The (100) surface of SrSeO₃ in #11 (16.9 Å slab) was studied in LDA, where its ionization potential equals 5.43 eV.

A F_O center (site 4 of 8) in ordered Hf₀.₅Ti₀.₅GeO₄ in #8 (1/24 substitution) was studied in HSE06, where its substitution energy equals -0.19 eV.